Simulation summary

Q: What does MACE-MPA-0 (machine-learned potential) give for Sn5C3 (No. 215)?
A: The E_f is 0.8 eV per atom.